* YLu$_{3}$S$_{8}$ (P1): r²SCAN lowest optical phonon at the zone centre (negative if imaginary) 66.73 cm⁻¹, mean electronic relative permittivity 6.411, long-wavelength refractive index (mean over directions) 2.532
* In3GaP3As (Pm), -0.75% biaxial strain in the (001) plane: GGA-PBEsol lowest optical phonon at the zone centre (negative if imaginary) 52.17 cm⁻¹
* Al$_{3}$N$_{2}$P (Imm2): GGA-PBEsol lowest optical phonon at the zone centre (negative if imaginary) 178.5 cm⁻¹
* ScZrRuPt (F$\bar{4}$3m): GGA-PBEsol lowest optical phonon at the zone centre (negative if imaginary) 111.8 cm⁻¹
* AlGaNP (P1), +2.25% uniaxial strain along [100], other dimensions held: PET-MAD-S 1.6 (machine-learned potential) lowest optical phonon at the zone centre (negative if imaginary) 113.6 cm⁻¹
* CdZnSn$_{2}$As$_{4}$ (I$\bar{4}$), at 4.5 gigapascals: GGA-PBEsol lowest optical phonon at the zone centre (negative if imaginary) 36.43 cm⁻¹
* ordered Zr$_{0.75}$Ti$_{0.25}$S$_{2}$ (R$\bar{3}$m), at 8 gigapascals: r2SCAN+D3(BJ) lowest optical phonon at the zone centre (negative if imaginary) 48.04 cm⁻¹
* Ba2Cu3AgO4 (C2/m), at 3 GPa: PET-OMat-S (machine-learned potential) lowest optical phonon at the zone centre (negative if imaginary) 29.54 cm⁻¹